[HSE06+rVV10 on r²SCAN+rVV10 geometries] isolated In atom on free-standing monolayer 1H-MoS₂ stretched biaxially by 4%, with two closest-spaced S vacancies on opposite faces, where it lands, in a periodic sheet of 79 atoms: HOMO level, with the atom-side vacuum level as zero = -5.95 eV, E_LUMO − E_vac (atom side) = -4.85 eV